DFT results

[DFT (PBEsol)] Al substituting for Cu at the Σ5 (310)[001] symmetric tilt grain boundary in θ-CuAl2, solute coverage 1.1 atoms/nm² (remark: not checked against measurements; may include another fault beside the boundary; the solute's site lies off the boundary plane): energy of segregation from the same kind of site in bulk CuAl2 to the most stable site (negative if bound) = -0.01 eV